{"formula": "B3 beryllium telluride", "case": "-0.5% uniaxial strain along [111]", "xc": "HSE", "calculated band gap Eg [eV]": 2.6, "experiment": "unstrained BeTe (F-43m): band gap = 2.8 eV"}
{"formula": "Ti-Ga compound TiGa3", "sg": "P4/mmm, No. 123", "xc": "LDA", "calculated band gap Eg [eV]": 0.0, "experiment": "TiGa3 (tetragonal, I4/mmm): band gap = 0 eV (a metal, no gap)"}